First-principles data

- gaseous Ta(NH2)2, name: diamidotantalum: G0W0@ωB97X-D3(BJ)//ωB97X-D3(BJ) (remark: not checked against measurements) IE of occupied level 1, numbered from the top with degenerate levels merged 6.2 eV, IE of occupied level 2, numbered from the top with degenerate levels merged 6.7 eV, IE of occupied level 3, numbered from the top with degenerate levels merged 7.0 eV, IE of occupied level 4, numbered from the top with degenerate levels merged 10.0 eV, IE of occupied level 5, numbered from the top with degenerate levels merged 10.7 eV, IE of occupied level 6, numbered from the top with degenerate levels merged 13.0 eV
- interstitial O near the Al2O3/Al0.25Ga0.75N(0001) interface, 5.4 Å into the Al0.25Ga0.75N from interface 2, the N face, (000-1), of Al0.25Ga0.75N against Al2O3, bonded to 2 Al + 2 Ga at charge +2, bonded to 2 Al + 1 N at charge 0: DFT-HSE06 (remark: one site in one model; a metastable level; includes a wider rearrangement of the stack; the defect moves or rebonds away from this site; this method missed its lab check; includes rebonding) vertical trap level above E_V of Al0.25Ga0.75N, charge state +1 → 0 3.00 eV, Franck-Condon shift in the final state of the +1 → 0 charge transition 1.72 eV, ΔQ (+1/0) 13.4 amu^½ Å
- Si(111), with one Cl on each top Si atom, then modified (Cl replaced by F: 0.9 per nm²), recoil ejection of SiF from the surface, kick along the outward normal to the group SiF as a whole, which has 3 Si-Si bonds to the surface and whose Si lies 2.07 Å below the highest atom, 1.15 nm² cell at 0 K, one trajectory after a recoil of 7.732 eV: r2SCAN molecular dynamics SiF height at 113.59 fs relative to its initial position 3.54 Å, SiF height at 139.74 fs relative to its initial position 4.03 Å
- reaction Ir(cod)(Cp)* → Ir(Cp)* + cod* on Ir(211) precovered with 7.7 CO per nm², 1.82 nm² cell, cod: 1,5-cyclooctadiene: optB88-vdW//rev-vdW-DF2 (remark: the same calculation in rev-vdW-DF2 missed its lab check on clean surfaces' barriers; the barrier may be too high, as the path starts above the reactants' lowest state; the clean surface was searched harder than the layer; no saddle was found on the path; it binds differently on the clean surface; the clean surface's value is doubtful) E_top − E_top(clean surface) for the proposed reaction path, both vs. gas phase 3.28 eV
- reaction Si(CH3)2(N(C(CH3)(NCH(CH3)2))(CH(CH3)2))* → iPr-amd* + Si(CH3)2* on Co(0001), iPr-amd: N,N'-diisopropylacetamidinate: RPBE//rev-vdW-DF2 (remark: not checked against measurements) energy of reaction with all species adsorbed separately -0.54 eV
- hydroxylated α-cristobalite SiO2(101) (single silanols, 4.9 OH/nm²), Sb atom (in C6H18ClSb2Si2; bonded to Cl and Sb, and to O of the surface) of the adsorbed product of the step O-SbCl2* + Sb(SiMe3)3 → O-SbCl(Sb(SiMe3)2)* + SiMe3Cl (earlier: SbCl3 binds at O-H and loses Cl as HCl), adsorbate coverage of 0.61 per nm²: r2SCAN on r2SCAN+rVV10 geometries (remark: the product may have lower forms) Q_Bader of Sb (ground state) 1.32 e
- gas-phase formation of Mo(CH3O)F4 and HF from MoF5 and CH3OH by protonolysis: ωB97X-D3(BJ) entropy of the doublet transition state relative to the separated reactants at 298 K and 1 bar -173.2 J/(mol K), ZPE(TS) − ΣZPE(isolated reactants) for the doublet path -2.1 kJ/mol
- tantalum nitride (space group P-6m2), Be diffusion by exchange with a vacancy, substitutional on the N site, paired with a N vacancy, chemical potentials limited by the elemental phases or spontaneous vacancy formation, competing compounds neglected: DFT-r2SCAN (remark: this method missed its lab check; may not be converged with the cell's size; diffusion in real samples may be far faster) diffusion activation energy at the equilibrium vacancy concentration under Ta-rich conditions 5.55 eV, diffusion activation energy at the equilibrium vacancy concentration under N-rich conditions 8.20 eV
- the reaction Ti(N(CH3)2)3Cp(g) + 6 H2(g) → Ti(s) + 3 HCN(g) + 8 CH4(g): r2SCAN+rVV10//rev-vdW-DF2 (remark: this method missed its lab check, putting depositions too far uphill) ΔE_el for the reaction 0.09 eV, reaction free energy ΔG(T = 200 °C, p_i = 1 bar for each gas) -2.93 eV, reaction free energy ΔG(T = 300 °C, p_i = 1 bar for each gas) -3.63 eV, reaction free energy ΔG(T = 400 °C, p_i = 1 bar for each gas) -4.31 eV
- gas-phase ion-pair formation e⁻ + TeCl(OtBu) → Te(OtBu)⁺ + Cl⁻ + e⁻: PBE0-D3(BJ)//ωB97X-D3(BJ) (remark: not checked against measurements) thermodynamic threshold energy at 0 K 7.13 eV
- saddle point for the gas-phase Pt(CH2CHCH2)2 + GeH4 → PtH(CH2CHCH2) + GeH3CH2CHCH2 ligand-exchange reaction, 2-step reaction in the singlet state, step 1: ωB97X-D3(BJ) distance between the Ge and C atoms that become bonded in the reaction 3.39 Å, Mayer bond index of the Ge-C bond that the reaction creates 0.03
- monoclinic HfO2 (space group P21/c), S on O's site next to Sc on Hf's site, in its lowest form at each charge: DFT-HSE06 (remark: not checked against measurements) lowest eigenvalue of the elastic dipole tensor in charge state +3, with the Fermi level at the VBM (positive for lattice expansion) 4.9 eV, intermediate principal value of the elastic dipole tensor (positive = expansive) for charge state +3, Fermi level at the VBM 9.6 eV, largest elastic dipole eigenvalue at charge +3, Fermi energy at the valence-band maximum (positive if the lattice expands) 19.7 eV
- cobalt disilicide (space group Fm-3m), one added atom of silver, occupying a Co site after displacing its Co atom: DFT-r2SCAN Ω_rel (supercell size: 192 sites) 15.2 Å^3, d_min(defect–Si) 2.50 Å, net atomic charge of the Ag defect atom from Bader analysis -0.84 e
- gold (space group Fm-3m), C diffusing interstitially: RPBE + harmonic transition-state theory on rescaled r2SCAN geometries and vibrations (remark: the same calculation in r2SCAN missed its lab check on diffusivities) log10 diffusivity (m²/s, T = 100 °C) -13.2, log10 diffusivity (m²/s, T = 400 °C) -10.1, log10 diffusivity (m²/s, T = 800 °C) -8.6, diffusion activation energy Q (from the slope of the Arrhenius plot at 400 °C) 0.52 eV, log₁₀[D₀/(m² s⁻¹)] at 400 °C -6.2
- amorphous Ga2O3, reaction Ga-O + H2 → Ga-H + H-O of one molecule with one Ga-O bond, lowest found in a search over such bonds: rev-vdW-DF2 on r2SCAN+rVV10 geometries (remark: the same calculation in r2SCAN+rVV10 missed its lab check on reaction energies; a learned potential made the glass; the search is unsure in glasses with a metal; reducing the cations instead may be far more favourable; the attacked bond doesn't fully break) energy of the product minus that of the free molecule plus the empty glass -0.52 eV
- amorphous indium gallium oxide with an atomic In:Ga ratio of 1:2, O atom (neighbours Ga at 1.82 Å (which has 4 O), Ga at 1.85 Å (4 O), In at 2.16 Å (6 O); 3.89 Å from the defect) at an O vacancy (charge +2; the missing O was bonded to 1 In and 2 Ga; nearest metals Ga at 2.1 Å, Ga at 2.2 Å, In at 2.9 Å, In at 3.3 Å and Ga at 3.4 Å): r2SCAN with a full core hole (remark: such values missed their lab check; a learned potential made the glass) defect-induced shift of the same atom's O K-edge onset 0.35 eV, shift in the center of gravity of the O K-edge absorption relative to the same atom without the defect -0.40 eV
- cubic diamond (carbon), complex formed by a substitutional Be impurity and a substitutional Be impurity, charge 0, spin 1, about C3v symmetry, nucleus: Be with 6 C at 1.60 to 2.04 Å and 1 Be at 1.86 Å, part of the defect, 3.12 Å from the atom with the most spin: DFT-HSE06 ⁹Be hyperfine tensor principal value of least absolute size -0.15 MHz, intermediate-magnitude principal ⁹Be hyperfine value -0.15 MHz, principal ⁹Be hyperfine coupling largest in magnitude 1.35 MHz
- amorphous Al2O3 on amorphous InGaZn4O7, O atom (bonded to 2 Al at 1.79 to 1.81 Å and 1 Zn at 1.92 Å; bonded to the added Zn; 5.2 Å into the amorphous Al2O3 from the interface) at Zn on Al's site (charge -1; 5.2 Å into the amorphous Al2O3 from the interface) in a stack: PBEsol ΔSCF on HSE06 geometries (remark: atoms' shifts narrowly missed their lab check; one small model of the interface) ΔE_B(O 1s) referenced to the average line position inside the a-Al2O3 layer without the defect -0.61 eV, initial-state component of the O 1s binding-energy shift, referenced to the average peak position inside the pristine a-Al2O3 -0.40 eV, ΔBE(O 1s), final-state component, w.r.t. avg. BE inside defect-free a-Al2O3 -0.21 eV
- bare GaAs(110), band of the torsion of CH3 bonded to N (one mode per cell) at the reacting site after the step SiMe3(NMe2) → SiMe3* + NMe2*, 1.4 nm² cell: r2SCAN+rVV10 (remark: the product may have lower forms) harmonic vibrational frequency 323 cm⁻¹, harmonic band position after H → D exchange 241 cm⁻¹
- Ta(110) with 3.3 Br per nm² on its terrace, etch step *TaBr + *Br → TaBr2(g) (the Ta is an adatom, and takes Br from the terrace), 1.23 nm² cell: rev-vdW-DF2//r2SCAN+rVV10 (remark: not checked against measurements; its electronic state is in doubt; the open-shell product is less sure) reaction energy with the separated products as the final state 5.79 eV
- gaseous Zn(NiPr2), name: (diisopropylamido)zinc: binary-encounter-Bethe (BEB) theory on Hartree-Fock orbitals with an ωB97M-V threshold (remark: not checked against measurements) k_iz (Maxwellian, T_e = 2 eV) 1.1e-15 m³/s, k_iz (Maxwellian, T_e = 3 eV) 6.1e-15 m³/s
- gas-phase ion-pair formation e⁻ + AlMe2(OSiMe3) → AlMe2⁺ + OSiMe3⁻ + e⁻: CCSD(T)//ωB97X-D3(BJ) (remark: not checked against measurements) thermodynamic threshold energy at 0 K 9.12 eV
- monolayer puckered GeS (free-standing) containing Se_S: r2SCAN+rVV10 stable charge state at midgap Fermi level 0.00 e
- amorphous indium zinc oxide with an atomic In:Zn ratio of 5:1, O atom (bonded to 3 In; 2.43 Å from the defect) at interstitial H (charge +1; as a hydroxyl; nearest metals Zn at 2.4 Å, In at 2.7 Å, In at 2.8 Å, In at 3.0 Å and In at 3.5 Å): DFT-r2SCAN (remark: such values missed their lab check; a learned potential made the glass) ¹⁷O quadrupolar coupling constant C_Q 2.39 MHz, asymmetry parameter of the nuclear quadrupole interaction 0.79